DFT results

Compound & Space group & System & Theory & Remark & Result \\
\hline
trigonal Sc$_2$Zn$_2$O$_5$ & P$\bar{3}$m1 & neutral O vacancy (next to 3 Sc and 3 Zn), 36-atom supercell & hybrid DFT (HSE06) & - & calculated max. energy gap near E$_F$ 2.647 eV; calculated gap between the highest occupied and lowest unoccupied levels 2.647 eV \\
trigonal K$_2$BaMnV$_2$O$_8$ & P$\bar{3}$m1 & neutral K vacancy, 28-atom supercell & r2SCAN+rVV10 & doubtful & calculated max. energy gap near E$_F$ 0.716 eV \\